First-principles data

[optB88-vdW//r2SCAN+rVV10] bare ruthenium(0001), TaCl5 adsorbed on a full inhibitor layer of (dimethylamino)trimethylsilane (bound by SiMe3(NMe2) → SiC5H14N* + ½ H2; 1.9 per nm²), 1.57 nm² cell (remark: not checked against measurements; it binds more strongly between the inhibitors; the adsorbed precursor is ionized, so this holds only at about one per cell): energy of molecular adsorption, with negative values meaning bound = -0.91 eV
[ωB97M-V//r2SCAN+rVV10] La₂O₃(0001) (hexagonal, hydroxylated, 10.0 OH/nm²), reaction [C6H6N]* + HfCl4 → Cl* + [C6H6N]HfCl3 at a full inhibitor layer of aniline (bound by aniline + OH* → C6H6N* + H2O; 3.3 per nm²), 1.20 nm² cell (remark: not checked against measurements; in the adsorbed product the ligand only bridges to the surface; other bonds change too; the slab has a lower form; the surface has many forms, and lower ones may exist): reaction energy to the adsorbed products, relative to the separated reactants = -1.35 eV